{"formula": "MgPb3Sn2Se6", "sg": "P3m1", "xc": "PET-OMAD-S (machine-learned potential)", "remark": "without LO-TO splitting", "maximum zone-center phonon frequency (no LO-TO splitting) [cm-1]": 229}
{"formula": "TaYB4", "sg": "P6/mmm", "xc": "r2SCAN", "volumetric mass density [g/cc]": 8.390, "mean nearest-neighbour distance [angstrom]": 2.064, "a [angstrom]": 3.138, "unit-cell parameter c [angstrom]": 7.264, "average of the 12 shortest interatomic distances from the Ta site [angstrom]": 2.451}
{"formula": "CdNi6V", "sg": "P4/mmm", "xc": "HISS", "N(E) within ~0.2 eV of E_F [states/eV per atom]": 0.355}
{"formula": "PbSi5", "sg": "C2/m", "case": "+1.2% isotropic strain within the (001) plane", "xc": "PBEsol", "strain energy E_s [meV/atom]": 3.262, "average in-plane normal stress (+ tensile, − compressive) [GPa]": 1.896}